First-principles data

Task: estimate the DFT-PBEsol result for Al-site Ga (Ga_Al) in CoNiCuAl (F-43m) (1 in 8).
Answer: density of states within about 0.4 eV of the Fermi level 0.942 states/eV per atom

Task: estimate the DFT-r2SCAN result for vanadium-site Cu (Cu_V) in ZnV2O4 (Fd-3m) (1 in 8) (remark: not the ground state).
Answer: density of states within about 0.4 eV of the Fermi level 0.356 states/eV per atom, spin polarisation near the Fermi level 99.87 %, net spin moment of the cell 12 μB and largest spin moment on one atom 1.786 μB

Q: What does r2SCAN-L give for Mg-site Cd (Cd_Mg) in Mg2Au9Ag (P4/mmm) (1 in 4)?
A: The density of states within about 0.4 eV of the Fermi level is 0.283 states/eV per atom.

Task: estimate the DFT (LDA) result for NbW3S5Te3 (P3m1).
Answer: density of states within about 0.4 eV of the Fermi level 0.281 states/eV per atom

Q: What does DFT-PBEsol give for a neutral Zn-on-Ag antisite defect (Zn_Ag) (site 4 of 4) in Ag9Zn2Ga (P4/mmm) (24-atom cell)?
A: The density of states within about 0.4 eV of the Fermi level is 0.286 states/eV per atom.

Q: What does DFT-r2SCAN give for Co-site Rh (Rh_Co) (next to 6 Co, 5 Ni and 1 Pd) in Co3PdNi4 (Pm) (1 in 12)?
A: The density of states within about 0.4 eV of the Fermi level is 0.962 states/eV per atom, the spin polarisation near the Fermi level is -70.88 %, the net spin moment of the cell is 34.99 μB and the largest spin moment on one atom is 2.050 μB.

Task: estimate the rVV10 result for a neutral Mo vacancy (site 1 of 3) in TiMo3Se5Te3 (P1) (24-atom cell).
Answer: density of states within about 0.4 eV of the Fermi level 0.713 states/eV per atom

Q: What does N12 give for Au substituting for Hg in Ba2Hg (I4/mmm) (1 in 9)?
A: The density of states within about 0.4 eV of the Fermi level is 0.995 states/eV per atom.

Task: estimate the OFR2 result for neutral H at an interstitial site (H_i) in PdCu4In (F-43m) (24-atom cell).
Answer: density of states within about 0.4 eV of the Fermi level 0.340 states/eV per atom

Q: What does DFT-HSE06 give for La8SiSb5 (I-4)?
A: The density of states within about 0.4 eV of the Fermi level is 0.784 states/eV per atom.

Task: estimate the DFT-PBEsol result for Ag-site Zn (Zn_Ag) in Au3AgSn3 (R-3) (1 in 4).
Answer: density of states within about 0.4 eV of the Fermi level 0.363 states/eV per atom

Q: What does OFR2 give for a neutral Ga monovacancy (V_Ga) (next to 2 Ga and 10 Sc) in ordered Sc3.5Ga1.5N (Cmmm) (24-atom cell)?
A: The density of states within about 0.4 eV of the Fermi level is 0.601 states/eV per atom.

Q: What does DFT-HSE06 give for Ca9Bi3N2 (P-3m1)?
A: The density of states within about 0.4 eV of the Fermi level is 0.305 states/eV per atom.

Q: What does N12 give for ordered Hf0.375Zr0.625N (R-3m)?
A: The density of states within about 0.4 eV of the Fermi level is 0.317 states/eV per atom.

Task: estimate the OFR2 result for TaRhP (Pnma).
Answer: density of states within about 0.4 eV of the Fermi level 0.574 states/eV per atom

Task: estimate the DFT-PBEsol result for neutral C at an interstitial site (C_i) in Ba4AgGe (C2/c) (24-atom cell) (remark: doubtful: the average over energy may be far from the value at the Fermi level itself, and can even change the other way).
Answer: density of states within about 0.4 eV of the Fermi level 0.952 states/eV per atom

Task: estimate the DFT (LDA) result for Nb12Al3Sn (Pmmm).
Answer: density of states within about 0.4 eV of the Fermi level 1.205 states/eV per atom

Q: What does r2SCAN+SOC give for a neutral Ti monovacancy (V_Ti) (next to 2 Au, 4 Nb and 2 Ti) in Ti5Nb2Au (I4/mmm) (32-atom cell)?
A: The density of states within about 0.4 eV of the Fermi level is 1.285 states/eV per atom.

Task: estimate the DFT-r2SCAN result for Co5B2Si (Fmmm).
Answer: density of states within about 0.4 eV of the Fermi level 0.496 states/eV per atom, spin polarisation near the Fermi level -26.05 % and largest spin moment on one atom 1.268 μB

Q: What does vdW-DF-cx give for Pb2CuO3 (Immm)?
A: The density of states within about 0.4 eV of the Fermi level is 0.178 states/eV per atom.

Task: estimate the HSEsol result for a neutral Se monovacancy (V_Se) (next to 3 Mo) in NbMoS2Se2 (Imm2) (24-atom cell).
Answer: density of states within about 0.4 eV of the Fermi level 0.305 states/eV per atom

Task: estimate the DFT-PBEsol result for Cu-site Pt (Pt_Cu) (next to 2 Cu) in La3NiCu3 (P-1) (1 in 12).
Answer: density of states within about 0.4 eV of the Fermi level 0.761 states/eV per atom

Task: estimate the DFT-r2SCAN result for Cr-site Ni (Ni_Cr) in CrPt5 (Amm2) (1 in 6).
Answer: density of states within about 0.4 eV of the Fermi level 1.244 states/eV per atom, spin polarisation near the Fermi level -11.22 %, net spin moment of the cell 0.712 μB and largest spin moment on one atom 3.240 μB

Q: What does DFT-PBEsol give for Si substituting for Ge (site 4 of 4) in Y3Fe2Ge7 (P2/m) (1 in 14)?
A: The density of states within about 0.4 eV of the Fermi level is 0.565 states/eV per atom.